First-principles data

Crystal	Method	Remark	Migration barrier of the pair of substitutional S and a vacancy on Ru sites (along [1-100]) [eV]	Migration barrier of the pair of substitutional S and a vacancy on Ru sites (along [11-2-6]) [eV]	Migration barrier of the S interstitial or interstitialcy (along [1-100]) [eV]	Migration barrier of the S interstitial or interstitialcy (along [11-2-6]) [eV]
S diffusing along the (11-21)[1-100] STGB of hcp Ru	r²SCAN	this method missed its lab check	1.68	1.83	0.86	1.07